Computed values

crystal, symmetry, case, theory, remark, isotropic ⁶⁹Ga hyperfine coupling a [MHz], axial ⁶⁹Ga hyperfine coupling b (A∥ = a + 2b) [MHz]
wurtzite GaN, "P6_3mc, #186", "Be–Fe defect pair (Be(i)–Fe(Ga)), charge +1, spin 2, about Cs symmetry, nucleus: Ga with 4 N at 1.92 to 1.96 Å, 3.23 Å from the atom with the most spin", r²SCAN on HSE06 geometries, the isotropic part lacks core polarization; in a test radical the isotropic part was over 25% off the all-electron value, 15.5, 1.23